Computed values

With r2SCAN meta-GGA, we obtain for VSiC2 [P63mc] (remark: doubtful: it includes the strain energy of another functional's geometry) a heat of formation of -0.02 eV atom⁻¹.
Calculations on orthorhombic CuSbF4 [Cmmm, orthorhombic] with PBE+rVV10L yield a heat of formation of -1.75 eV atom⁻¹.
With DFT (PBEsol), we obtain for hexagonal Ti7V [P-6m2, hexagonal] a heat of formation of 0.06 eV atom⁻¹.
Calculations on trigonal TaVC2 [P3m1, trigonal] with DFT (PBE) yield a heat of formation of -0.04 eV atom⁻¹.
With DFT (PBEsol), we obtain for ZrSi2C2Sn [Imm2] a heat of formation of 0.14 eV atom⁻¹.
With DFT (PBE), we obtain for orthorhombic Y3Ni4In4 [Immm, orthorhombic] a heat of formation of -0.32 eV atom⁻¹.
Calculations on GdAuAsSb [P4/nmm] with PBE+U yield a heat of formation of -0.68 eV atom⁻¹.
Calculations on tetragonal Ba2ZrNbO6 [P4/mmm, tetragonal] with vdW-DF-C09 (remark: doubtful: it includes the strain energy of another functional's geometry) yield a heat of formation of -3.52 eV atom⁻¹.